Simulation summary

r2SCAN+rVV10 run on AgGaAt4 (I-4) finished: nearest neighbours (Ga–At) = 2.67 Å, nearest neighbours (Ag–At) = 2.90 Å
r2SCAN meta-GGA run on VCrRuAl (F4̄3m) finished: nearest neighbours (Cr–Al) = 2.59 Å, nearest neighbours (V–Cr) = 2.59 Å, nearest neighbours (V–Ru) = 2.59 Å
r2SCAN meta-GGA run on NaCoS₂ (P3̄m1) finished: nearest neighbours (Co–S) = 2.29 Å, nearest neighbours (Na–S) = 2.83 Å
r2SCAN meta-GGA run on Cu₂GaTeSe₂ (Cc) finished: nearest neighbours (Cu–Se) = 2.37 Å, nearest neighbours (Ga–Se) = 2.42 Å, nearest neighbours (Cu–Te) = 2.52 Å
r2SCAN meta-GGA run on CNAS (Ca₃Al₃NbSi₂O₁₄) finished: nearest neighbours (Si–O) = 1.60 Å, nearest neighbours (Al–O) = 1.76 Å, nearest neighbours (Nb–O) = 1.98 Å, nearest neighbours (Ca–O) = 2.36 Å
r2SCAN meta-GGA run on Sc₅Pt₄Au (P4/mmm) finished: nearest neighbours (Sc–Pt) = 2.84 Å, nearest neighbours (Sc–Au) = 2.93 Å
r2SCAN+rVV10 run on CsPbInBr₆ (P312) finished: nearest neighbours (In–Br) = 2.69 Å, nearest neighbours (Pb–Br) = 3.02 Å, nearest neighbours (Cs–Br) = 3.55 Å
r2SCAN meta-GGA run on BaBe₁₃ (Fm3̄c) finished: nearest neighbours (Be–Be) = 2.17 Å, nearest neighbours (Ba–Be) = 3.16 Å
r2SCAN meta-GGA run on Pd6Ag2B (Fm-3m) finished: nearest neighbours (Pd–B) = 2.07 Å, nearest neighbours (Pd–Ag) = 2.86 Å
r2SCAN meta-GGA run on Y6C2Te3Se (C2/m) finished: nearest neighbours (Y–C) = 2.44 Å, nearest neighbours (Y–Se) = 2.86 Å, nearest neighbours (Y–Te) = 2.99 Å
r2SCAN+U run on Eu₂Mo₂O₇ (R3̄m) finished: nearest neighbours (Mo–O) = 1.98 Å, nearest neighbours (Eu–O) = 2.26 Å
r2SCAN+rVV10 run on C12H12N4O2S (P-1) finished: nearest neighbours (H–N) = 1.01 Å, nearest neighbours (C–H) = 1.08 Å, nearest neighbours (O–N) = 1.24 Å, nearest neighbours (C–N) = 1.33 Å, nearest neighbours (C–C) = 1.39 Å, nearest neighbours (C–S) = 1.74 Å